{"compound": "Ir(111) with one fcc-bound O atom per four top-layer Ir atoms (2×2 periodicity)", "system": "surface Ir atom (bonded to 9 Ir, and to 2 C of the adsorbate; 1.0 Å below the adsorbate-free surface's top heavy atom) beside intact adsorbed hexafluorobutadiene, coverage = 0.98/nm2", "method": "r²SCAN ΔSCF on r²SCAN+rVV10 geometries", "remark": "its lab check passed, but had no case like this; at best metastable, as a reacted form is lower; a bond of the surface opens", "core-level Ir 4f7/2 binding energy (from the Fermi level, calibrated to one measured line) [eV]": 60.81, "core-level Ir 4f7/2 binding-energy shift (relative to the substrate's own line) [eV]": 0.00, "initial-state part of the Ir 4f7/2 shift (relative to the substrate's own line) [eV]": -0.27, "final-state (screening) part of the Ir 4f7/2 shift (relative to the substrate's own line) [eV]": 0.27}
{"compound": "bare Ru(0001) slab", "system": "Al atom (in CH3Al; bonded to C, and to 3 Ru of the surface) of reacted AlHMe2 (split into CH4Al (on Ru) and CH3 (on Ru)), coverage = 0.99/nm2", "method": "PBEsol ΔSCF on r²SCAN+rVV10 geometries", "remark": "not checked against measurements; other products may be lower", "core-level Al 2p3/2 binding-energy shift (relative to Al bonded to H and 2 C in gaseous AlHMe2, after adding the adsorbate-free surface's work function) [eV]": -2.32}